Calculated properties

Within an optimally tuned hybrid (PBE-based), bixbyite In2O3 (Ia-3) is found to have a tuned share of exact exchange at short range of 22.0 % and a spread of the Wannier function that it's tuned on of 1.40 Å². Within DFT (r2SCAN), TmMgGa (P-62m) is found to have a bulk modulus of 68 GPa. Within the RPA on the volume (on PBEsol's orbitals), trigonal Na3InCl6 (P-31c) is found to have a volume by the RPA of 25.25 Å³ per atom. Within r2SCAN+U, monoclinic KCuMg3V3O12 (C2/c) is found to have a shear modulus of 46 GPa and a Young's modulus of 121 GPa.